{"compound": "IrPS3Se", "space_group": "C2/m", "system": "sheet, 1 layer", "method": "DFT-LDA", "ionisation energy [eV]": 5.79}
{"compound": "LaCu2InO4", "space_group": "P-3m1", "system": "(11-20) surface, 3.6 Å film", "method": "r2SCAN+rVV10", "ionisation energy [eV]": 4.43}
{"compound": "hexagonal Se1 Te2 Zn3", "space_group": "P63mc", "system": "(10-10) slab, 3.6 Å slab", "method": "DFT-LDA", "ionisation energy [eV]": 5.53}
{"compound": "orthorhombic Cd4 S5 Zn1", "space_group": "Imm2", "system": "(100) slab, 8.1 Å slab", "method": "PBEsol+D3(BJ)", "ionisation energy [eV]": 6.06}
{"compound": "monoclinic Li1 O2 Rb1 Zn1", "space_group": "C2/m", "system": "(100) slab, 14.3 Å slab", "method": "HSE03", "ionisation energy [eV]": 3.57}
{"compound": "orthorhombic Ag2 Br1 Cl1", "space_group": "Fmm2", "system": "(010) slab, 5.9 Å slab", "method": "PBEsol+D3(BJ)", "ionisation energy [eV]": 5.97}
{"compound": "monoclinic Mg1 Na6 Sn2", "space_group": "C2/m", "system": "(001) slab, 9.2 Å slab", "method": "r²SCAN", "ionisation energy [eV]": 2.81}
{"compound": "monoclinic Cl2 Cs2 F4 Ti1", "space_group": "C2/m", "system": "(010) slab, 13.7 Å slab", "method": "HSE", "ionisation energy [eV]": 8.19}
{"compound": "tetragonal rubidium calcium fluoride (RbCaF3)", "space_group": "P4/mbm", "system": "(101) slab, 14.5 Å slab", "method": "HSE", "ionisation energy [eV]": 8.90}
{"compound": "Bi2 F8 Ni1", "system": "lead substituting for bismuth in a sheet, site fraction 1/6", "method": "HISS", "remark": "not the ground state", "ionisation energy [eV]": 8.68}
{"compound": "rhombohedral Ag1 Cl3 Mg1", "space_group": "R-3", "system": "(10-11) slab, 10.7 Å slab", "method": "r2SCAN+D3(BJ)", "ionisation energy [eV]": 7.26}
{"compound": "12H-cadmium iodide", "space_group": "P-3m1", "system": "free-standing 2D crystal, 2 monolayers", "method": "vdW-DF-cx", "ionisation energy [eV]": 6.41}
{"compound": "BaSr2CaSb2O", "space_group": "I4mm", "system": "(100) surface, 9.9 Å film", "method": "DFT-LDA", "ionisation energy [eV]": 2.16}
{"compound": "cubic La1 O6 Os1 Ra2", "space_group": "Fm-3m", "system": "(110) slab, 6.1 Å slab", "method": "r²SCAN", "remark": "not the ground state", "ionisation energy [eV]": 2.81}
{"compound": "rhombohedral F1 Ge1 Sr1", "space_group": "R-3m", "system": "(11-20) slab, 8.1 Å slab", "method": "WC", "ionisation energy [eV]": 2.88}
{"compound": "Ba3SiO", "space_group": "Pnma", "system": "(001) surface, 3.7 Å film", "method": "SG4", "ionisation energy [eV]": 2.02}
{"compound": "tetragonal Ag2 Ge1 Hg1 Te4", "space_group": "I-42m", "system": "(100) slab, 9.5 Å slab", "method": "r²SCAN", "ionisation energy [eV]": 5.41}
{"compound": "orthorhombic Br2 F1 Y1", "space_group": "Immm", "system": "free-standing 2D crystal, number of layers: 1", "method": "r2SCAN+D3(BJ)", "ionisation energy [eV]": 7.78}
{"compound": "LiSrP", "space_group": "P63/mmc", "system": "(11-20) surface, 4.3 Å film", "method": "HSE", "ionisation energy [eV]": 2.88}
{"compound": "tetragonal Mg2 S5 Zn3", "space_group": "I-4m2", "system": "(100) slab, 7.7 Å slab", "method": "GGA-PBEsol", "ionisation energy [eV]": 6.25}
{"compound": "trigonal Ce1 O6 Ti2", "space_group": "P-31m", "system": "(11-20) slab, 10.1 Å slab", "method": "HSE", "ionisation energy [eV]": 8.12}
{"compound": "CaO2", "space_group": "Pna21", "system": "(100) surface, 7.0 Å film", "method": "TM", "ionisation energy [eV]": 4.34}
{"compound": "monoclinic Cl4 I1 Rb5", "space_group": "C2/m", "system": "(100) slab, 20.5 Å slab", "method": "LAK", "ionisation energy [eV]": 4.52}
{"compound": "rhombohedral As1 Ga5 N1 P3", "space_group": "R3m", "system": "(11-20) slab, 7.5 Å slab", "method": "GGA-PBEsol", "ionisation energy [eV]": 5.32}